Computed values

Crystal; Case; Theory; Remark; Result
an adlayer of atomic H on Mo(111); 1.2 nm² cell; optB88-vdW//rev-vdW-DF2; -; average formation energy per adsorbed species at 17.5 per square nanometre, relative to H2 in the gas phase -0.42 eV
adsorbed layer of F atoms on Si-terminated CoSi2(111); A = 1.12 nm²; optB88-vdW//rev-vdW-DF2; "not checked against measurements; the surface itself rearranges; the thin slab's top layer has slid"; average formation energy per adsorbed species at 8.1 per square nanometre, relative to F2 in the gas phase -4.01 eV
atomic molybdenum adsorbed as a layer on Si-terminated tetragonal MoSi2(112); A = 1.24 nm²; RPBE//rev-vdW-DF2; "not checked against measurements; the surface itself rearranges; lies above a mixture of thinner and denser layers in rev-vdW-DF2; may be far too high, as forms that rebuild the surface were set aside"; average formation energy per adsorbate at a coverage of 14.5 nm⁻², relative to bulk Mo 0.56 eV
δ-Ni2Si(100) slab (cell axes b < a < c) with Ni termination and a SiCl adsorbate layer; A = 1.05 nm²; optB88-vdW//rev-vdW-DF2; "not checked against measurements; the surface itself rearranges; at best metastable in rev-vdW-DF2"; integral formation energy per adsorbate at 12.4 nm⁻² coverage, vs. SiH4(g), HCl(g) and H2(g) -0.95 eV
adlayer of RuCp on Al-terminated RuAl(100); A = 1.61 nm²; r2SCAN+rVV10//rev-vdW-DF2; "not checked against measurements; the program warned about an electronic state"; average formation energy per adsorbate with respect to solid Ru, CH4 gas and H2 gas, 4.3 adsorbates/nm² 6.10 eV
layer of SiF adsorbed on the silicon-terminated (210) face of HfSi (indexed with b < c < a); A = 1.07 nm²; r2SCAN+rVV10//rev-vdW-DF2; "not checked against measurements; lies above a mixture of thinner and denser layers in rev-vdW-DF2"; "integral formation energy per adsorbate at 1.9 nm⁻² coverage, vs. HF(g), SiH4(g) and H2(g) -1.39 eV; integral formation energy per adsorbate at 5.6 nm⁻² coverage, vs. HF(g), SiH4(g) and H2(g) -1.46 eV"
adlayer of Cp on Al-terminated θ-CuAl2(001); A = 1.46 nm²; RPBE//rev-vdW-DF2; not checked against measurements; "mean reaction energy per adsorbate for forming the adlayer from CH4(g) and H2(g), at 0.7 nm⁻² 6.26 eV; mean reaction energy per adsorbate for forming the adlayer from CH4(g) and H2(g), at 1.4 nm⁻² 6.33 eV; mean reaction energy per adsorbate for forming the adlayer from CH4(g) and H2(g), at 2.1 nm⁻² 6.42 eV; mean reaction energy per adsorbate for forming the adlayer from CH4(g) and H2(g), at 2.7 nm⁻² 6.49 eV; mean reaction energy per adsorbate for forming the adlayer from CH4(g) and H2(g), at 3.4 nm⁻² 6.77 eV; mean reaction energy per adsorbate for forming the adlayer from CH4(g) and H2(g), at 4.1 nm⁻² 7.04 eV"
adsorbed C2H5 on the Al/Rh-terminated (110) surface of RhAl; A = 1.01 nm²; RPBE//rev-vdW-DF2; "not checked against measurements; a forced packing, past saturation"; mean reaction energy per adsorbate for forming the adlayer from CH4(g) and H2(g), at 9.9 nm⁻² 3.39 eV
CH3O* adlayer on C49-TiSi2(021) (Si termination, a < c < b); A = 1.36 nm²; r2SCAN+rVV10//rev-vdW-DF2; not checked against measurements; "integral formation energy per adsorbate at 0.7 nm⁻² coverage, vs. CH4(g), H2O(g) and H2(g) -0.39 eV; integral formation energy per adsorbate at 3.7 nm⁻² coverage, vs. CH4(g), H2O(g) and H2(g) -0.20 eV; integral formation energy per adsorbate at 5.2 nm⁻² coverage, vs. CH4(g), H2O(g) and H2(g) -0.09 eV; integral formation energy per adsorbate at 7.4 nm⁻² coverage, vs. CH4(g), H2O(g) and H2(g) 0.02 eV"
an adlayer of acac on Co/Si-terminated CoSi(100); 1.56 nm² cell, acac: acetylacetonate; optB88-vdW//rev-vdW-DF2; not checked against measurements; "integral formation energy per adsorbate at 0.6 nm⁻² coverage, vs. CH4(g), H2O(g) and H2(g) 3.48 eV; integral formation energy per adsorbate at 1.3 nm⁻² coverage, vs. CH4(g), H2O(g) and H2(g) 3.42 eV; integral formation energy per adsorbate at 1.9 nm⁻² coverage, vs. CH4(g), H2O(g) and H2(g) 3.53 eV; integral formation energy per adsorbate at 2.6 nm⁻² coverage, vs. CH4(g), H2O(g) and H2(g) 3.65 eV; integral formation energy per adsorbate at 3.2 nm⁻² coverage, vs. CH4(g), H2O(g) and H2(g) 3.79 eV; integral formation energy per adsorbate at 3.8 nm⁻² coverage, vs. CH4(g), H2O(g) and H2(g) 4.24 eV"
H/IrSi(011), Si-terminated, axes b < a < c; A = 1.57 nm²; r2SCAN+rVV10//rev-vdW-DF2; "not checked against measurements; the thin slab's top layer has slid"; average formation energy per adsorbed species at 15.3 per square nanometre, relative to H2 in the gas phase -0.54 eV
F adatom overlayer on N/Ti-terminated TiN(100); A = 1.07 nm²; RPBE//rev-vdW-DF2; "not checked against measurements; the surface itself rearranges; at best metastable in rev-vdW-DF2; may be far too high, as forms that rebuild the surface were set aside"; average formation energy per adsorbed species at 16.8 per square nanometre, relative to F2 in the gas phase -3.01 eV
layer of adsorbed methylcyclopentadienyl on Rh(111); A = 1.01 nm²; rev-vdW-DF2; not checked against measurements; "mean reaction energy per adsorbate for forming the adlayer from CH4(g) and H2(g), at 1.0 nm⁻² 4.04 eV; mean reaction energy per adsorbate for forming the adlayer from CH4(g) and H2(g), at 2.0 nm⁻² 4.16 eV; mean reaction energy per adsorbate for forming the adlayer from CH4(g) and H2(g), at 3.0 nm⁻² 4.49 eV"
atomic I overlayer on the Al-terminated γ-TiAl(110) surface; A = 1.37 nm²; rev-vdW-DF2; "not checked against measurements; may be far too high, as forms that rebuild the surface were set aside"; average formation energy per adsorbed species at 8.8 per square nanometre, relative to I2 in the gas phase -1.22 eV
C5H5 adsorbed on Ir(111); A = 1.61 nm²; rev-vdW-DF2; not checked against measurements; "mean reaction energy per adsorbate for forming the adlayer from CH4(g) and H2(g), at 0.6 nm⁻² 3.61 eV; mean reaction energy per adsorbate for forming the adlayer from CH4(g) and H2(g), at 1.2 nm⁻² 3.71 eV; mean reaction energy per adsorbate for forming the adlayer from CH4(g) and H2(g), at 1.9 nm⁻² 3.81 eV; mean reaction energy per adsorbate for forming the adlayer from CH4(g) and H2(g), at 2.5 nm⁻² 3.88 eV; mean reaction energy per adsorbate for forming the adlayer from CH4(g) and H2(g), at 3.1 nm⁻² 4.29 eV; mean reaction energy per adsorbate for forming the adlayer from CH4(g) and H2(g), at 3.7 nm⁻² 4.75 eV"
SiH-covered Ni(111); A = 0.85 nm²; RPBE//rev-vdW-DF2; not checked against measurements; "mean reaction energy per adsorbate for forming the adlayer from SiH4(g) and H2(g), at 1.2 nm⁻² -0.75 eV; mean reaction energy per adsorbate for forming the adlayer from SiH4(g) and H2(g), at 4.7 nm⁻² -0.80 eV; mean reaction energy per adsorbate for forming the adlayer from SiH4(g) and H2(g), at 7.1 nm⁻² -0.80 eV; mean reaction energy per adsorbate for forming the adlayer from SiH4(g) and H2(g), at 9.4 nm⁻² -0.81 eV; mean reaction energy per adsorbate for forming the adlayer from SiH4(g) and H2(g), at 11.8 nm⁻² -0.63 eV; mean reaction energy per adsorbate for forming the adlayer from SiH4(g) and H2(g), at 18.9 nm⁻² 0.25 eV"
C/Co(0001) adlayer system with atomic C; A = 0.85 nm²; RPBE//rev-vdW-DF2; "not checked against measurements; the surface itself rearranges; may be far too high, as forms that rebuild the surface were set aside"; "mean reaction energy per adsorbate for forming the adlayer from CH4(g) and H2(g), at 11.8 nm⁻² 2.14 eV; mean reaction energy per adsorbate for forming the adlayer from CH4(g) and H2(g), at 14.1 nm⁻² 2.17 eV"
adsorbed CH3CH(CH2)CH3 on the Al/Sc-terminated (111) surface of Al3Sc; A = 1.16 nm²; rev-vdW-DF2; "not checked against measurements; the surface itself rearranges; a forced packing, past saturation"; mean reaction energy per adsorbate for forming the adlayer from CH4(g) and H2(g), at 6.0 nm⁻² 2.99 eV
an adlayer of iPr-amd on Al/Co-terminated CoAl(110); 1.6 nm² cell, iPr-amd: N,N'-diisopropylacetamidinate; RPBE//rev-vdW-DF2; "not checked against measurements; a forced packing, past saturation"; integral formation energy per adsorbate at 2.5 nm⁻² coverage, vs. CH4(g), NH3(g) and H2(g) 10.67 eV
OH adlayer on the Sc/Si-terminated ScSi(010) surface (c < a < b); A = 1.16 nm²; RPBE//rev-vdW-DF2; "not checked against measurements; lies above a mixture of thinner and denser layers in rev-vdW-DF2"; mean reaction energy per adsorbate for forming the adlayer from H2O(g) and H2(g), at 5.2 nm⁻² -1.34 eV
SiH3-covered Ru(10-11); A = 0.93 nm²; RPBE//rev-vdW-DF2; at best metastable in rev-vdW-DF2; "mean reaction energy per adsorbate for forming the adlayer from SiH4(g) and H2(g), at 1.1 nm⁻² -1.98 eV; mean reaction energy per adsorbate for forming the adlayer from SiH4(g) and H2(g), at 2.2 nm⁻² -1.91 eV; mean reaction energy per adsorbate for forming the adlayer from SiH4(g) and H2(g), at 3.2 nm⁻² -1.83 eV; mean reaction energy per adsorbate for forming the adlayer from SiH4(g) and H2(g), at 4.3 nm⁻² -1.75 eV; mean reaction energy per adsorbate for forming the adlayer from SiH4(g) and H2(g), at 5.4 nm⁻² -1.53 eV; mean reaction energy per adsorbate for forming the adlayer from SiH4(g) and H2(g), at 6.5 nm⁻² -1.05 eV"
adsorbed layer of O atoms on Al-terminated Al3Ta(110); A = 1.4 nm²; r2SCAN+rVV10//rev-vdW-DF2; "not checked against measurements; the surface itself rearranges; at best metastable in rev-vdW-DF2; may be far too high, as forms that rebuild the surface were set aside"; average formation energy per adsorbed species at 22.2 per square nanometre, relative to O2 in the gas phase -4.31 eV
CH3C adlayer on Si-terminated Mo3Si(110); A = 1.35 nm²; RPBE//rev-vdW-DF2; not checked against measurements; "mean reaction energy per adsorbate for forming the adlayer from CH4(g) and H2(g), at 0.7 nm⁻² 2.43 eV; mean reaction energy per adsorbate for forming the adlayer from CH4(g) and H2(g), at 3.0 nm⁻² 2.42 eV; mean reaction energy per adsorbate for forming the adlayer from CH4(g) and H2(g), at 4.4 nm⁻² 2.57 eV; mean reaction energy per adsorbate for forming the adlayer from CH4(g) and H2(g), at 5.9 nm⁻² 2.67 eV; mean reaction energy per adsorbate for forming the adlayer from CH4(g) and H2(g), at 7.4 nm⁻² 2.81 eV; mean reaction energy per adsorbate for forming the adlayer from CH4(g) and H2(g), at 8.9 nm⁻² 3.04 eV"
(CH3)3CN* adlayer on β-Mo2N(001) (Mo/N termination); A = 1.62 nm²; RPBE//rev-vdW-DF2; "not checked against measurements; a forced packing, past saturation"; integral formation energy per adsorbate at 4.3 nm⁻² coverage, vs. CH4(g), NH3(g) and H2(g) 4.61 eV
an adlayer of atomic H on Si-terminated TaSi2(10-12); 1.53 nm² cell; RPBE//rev-vdW-DF2; "not checked against measurements; the surface itself rearranges"; "average formation energy per adsorbed species at 15.7 per square nanometre, relative to H2 in the gas phase -0.06 eV; average formation energy per adsorbed species at 17.7 per square nanometre, relative to H2 in the gas phase -0.03 eV; average formation energy per adsorbed species at 21.6 per square nanometre, relative to H2 in the gas phase 0.03 eV"
an adlayer of SiCl on Si-terminated NiSi2(111); 1.15 nm² cell; r2SCAN+rVV10//rev-vdW-DF2; "not checked against measurements; the surface itself rearranges; at best metastable in rev-vdW-DF2"; integral formation energy per adsorbate at 11.3 nm⁻² coverage, vs. SiH4(g), HCl(g) and H2(g) -0.62 eV
adsorbed N(CH3)2 on the Si/Ti-terminated (0001) surface of Ti5Si3; A = 1.44 nm²; RPBE//rev-vdW-DF2; "not checked against measurements; the surface itself rearranges; a forced packing, past saturation; its magnetic state may differ from rev-vdW-DF2's"; integral formation energy per adsorbate at 6.9 nm⁻² coverage, vs. CH4(g), NH3(g) and H2(g) 3.52 eV
an adlayer of Cp on Si-terminated NbSi2(10-12); 2.05 nm² cell; optB88-vdW//rev-vdW-DF2; not checked against measurements; "mean reaction energy per adsorbate for forming the adlayer from CH4(g) and H2(g), at 0.5 nm⁻² 5.08 eV; mean reaction energy per adsorbate for forming the adlayer from CH4(g) and H2(g), at 1.0 nm⁻² 5.10 eV; mean reaction energy per adsorbate for forming the adlayer from CH4(g) and H2(g), at 1.5 nm⁻² 5.20 eV; mean reaction energy per adsorbate for forming the adlayer from CH4(g) and H2(g), at 2.0 nm⁻² 5.25 eV; mean reaction energy per adsorbate for forming the adlayer from CH4(g) and H2(g), at 2.4 nm⁻² 5.30 eV; mean reaction energy per adsorbate for forming the adlayer from CH4(g) and H2(g), at 3.4 nm⁻² 5.37 eV"
an adlayer of SiH3 on Si-terminated tetragonal WSi2(112); 1.24 nm² cell; RPBE//rev-vdW-DF2; "not checked against measurements; the surface itself rearranges"; mean reaction energy per adsorbate for forming the adlayer from SiH4(g) and H2(g), at 8.0 nm⁻² 0.20 eV
CH-covered Si-terminated ZrSi2(021) (c < a < b setting); A = 0.92 nm²; RPBE//rev-vdW-DF2; not checked against measurements; "mean reaction energy per adsorbate for forming the adlayer from CH4(g) and H2(g), at 1.1 nm⁻² 1.05 eV; mean reaction energy per adsorbate for forming the adlayer from CH4(g) and H2(g), at 4.4 nm⁻² 1.25 eV; mean reaction energy per adsorbate for forming the adlayer from CH4(g) and H2(g), at 6.6 nm⁻² 1.54 eV"
adlayer of atomic F on Si-terminated MnP-type RhSi(011) (axes b < a < c); A = 1.58 nm²; RPBE//rev-vdW-DF2; "not checked against measurements; the surface itself rearranges; lies above a mixture of thinner and denser layers in rev-vdW-DF2; may be far too high, as forms that rebuild the surface were set aside"; average formation energy per adsorbed species at 10.1 per square nanometre, relative to F2 in the gas phase -3.40 eV
an adlayer of atomic N on Ru/Si-terminated CsCl-type RuSi(110); 0.97 nm² cell; optB88-vdW//rev-vdW-DF2; "not checked against measurements; the surface itself rearranges"; "average formation energy per adsorbed species at 6.2 per square nanometre, relative to N2 in the gas phase -0.11 eV; average formation energy per adsorbed species at 8.2 per square nanometre, relative to N2 in the gas phase -0.09 eV; average formation energy per adsorbed species at 12.3 per square nanometre, relative to N2 in the gas phase -0.04 eV; average formation energy per adsorbed species at 14.4 per square nanometre, relative to N2 in the gas phase 0.06 eV; average formation energy per adsorbed species at 16.5 per square nanometre, relative to N2 in the gas phase 0.13 eV"